## a-InGaZnO4 at a low density of 4.75 g/cm³, O atom (bonded to 2 Ga and 1 Zn at 1.85 to 1.91 Å), quenched sample no. 2, free of defects
DFT-r2SCAN results
remark: such values missed their lab check; a learned potential made the glass
quadrupole coupling C_Q of ¹⁷O: 5.53 MHz
field-gradient asymmetry η: 0.47

## the reaction Al(CH3CH(CH2)CH3)(CH2CHCH2)* → Al(CH3CH(CH2)CH3)* + CH2CHCH2* on Al/Co-terminated CoAl(110)
harmonic transition-state theory on optB88-vdW//rev-vdW-DF2 results
remark: the same calculation in rev-vdW-DF2 missed its lab check on barriers
log10 of the forward rate constant in s⁻¹ (200 °C): 11.4
log10 of the forward rate constant in s⁻¹ (300 °C): 11.7
log10 of the forward rate constant in s⁻¹ (400 °C): 11.9
log10 of the backward rate constant in s⁻¹ (300 °C, per site at unit coverages): 9.1

## amorphous SiO2 surface with 4.1 OH groups per nm², band of the symmetric Si-O stretch of OH bonded to Si (mixed with the Si-O stretch of OH bonded to Si; motion of the slab's own bonds; one mode per cell), in-plane cell area of 1.5 nm²
HSE06-D3(BJ) results
remark: not checked against measurements; one small patch, and a learned potential made the glass
infrared intensity (per cell, field normal to the surface): 27 km/mol

## a-In–Ga–Zn–O with cation ratio In:Ga:Zn = 2:1:1, O atom (bonded to 2 In and 2 Zn; 2.57 Å from the defect) at an O vacancy holding one H (charge -1; as H on metal; the missing O was bonded to 1 In, 1 Ga and 2 Zn; nearest metals In at 1.8 Å, Zn at 2.0 Å, Zn at 2.3 Å, Ga at 2.7 Å and Ga at 3.5 Å)
HSE06 on r2SCAN geometries results
remark: such values missed their lab check; a learned potential made the glass; it may ionize in a larger cell; metals trap two of the electrons, and in HSE06 such forms are almost never as stable as charge +1
quadrupole coupling C_Q of ¹⁷O: 2.23 MHz

## OH-terminated amorphous TiO2 (4.1 OH nm⁻²), reaction O-H* + Mo(MeCp)(CO)2(NO) → O-Mo(CO)2(NO)* + MeCpH (Mo(MeCp)(CO)2(NO) = dicarbonyl(methylcyclopentadienyl)(nitrosyl)molybdenum), A = 1.46 nm² per cell
optB88-vdW//r2SCAN+rVV10 results
remark: r2SCAN+rVV10 missed its lab check on barriers; one patch of a glass that a learned potential made
activation barrier (from the adsorbed state): 1.02 eV
transition-state energy (relative to the separated reactants): -0.10 eV

## amorphous Ga-Zn oxide (Ga:Zn = 1:5), Zn atom (bonded to 4 O; 4.00 Å from the defect) at an O vacancy holding one H (charge +1; as H on metal; the missing O was bonded to 1 Ga and 3 Zn; nearest metals Zn at 1.5 Å, Zn at 2.1 Å, Zn at 2.1 Å, Ga at 2.4 Å and Zn at 3.4 Å)
DFT-r2SCAN results
remark: not checked against measurements; a learned potential made the glass; without the cell's charged background, about 0.2 eV higher per unit of positive charge; with the core hole its sign may differ
initial-state Zn 1s binding-energy shift (relative to its element's mean in the defect-free film): 0.08 eV
initial-state Zn 1s binding-energy shift (relative to the same atom without the defect): 0.12 eV

## amorphous HfO2 with 6.7 OH per nm², reaction [CH3O3S]* + HfCl4 → Cl* + [CH3O3S]HfCl3* at a full inhibitor layer of methanesulfonic acid (bound by MeSO3H + OH* → CH3SO3* + H2O; 4.2 per nm²), less one molecule per cell,, 1.19 nm² cell, gas at 10 Pa
transition-state theory on optB88-vdW//r2SCAN+rVV10 results
remark: not checked against measurements; one patch of a glass that a learned potential made; other bonds change too; the product can fall back, so it assumes a further step that takes 1 s; the reference layer relaxed to a lower form; with estimated vibrations
log10 of the net rate per site in s⁻¹, ignoring competing reactions (150 °C): -5.6
log10 of the net rate per site in s⁻¹, ignoring competing reactions (250 °C): -6.5
log10 of the net rate per site in s⁻¹, ignoring competing reactions (350 °C): -7.6

## bare β-Si3N4(0001), Zr atom (bonded to 4 Cl, and to 3 N of the surface) of intact adsorbed ZrCl4, coverage 0.67 per nm²
r2SCAN on r2SCAN+rVV10 geometries results
remark: the surface is metastable, as it has a lower form; less sure, as electrons probably drifted into a level that the hole pulls down
Bader charge of Zr (with the core hole, counting its charge): 2.28 e
adsorbate's gain of Bader electrons with the core hole (which overstates the charge transfer): 0.73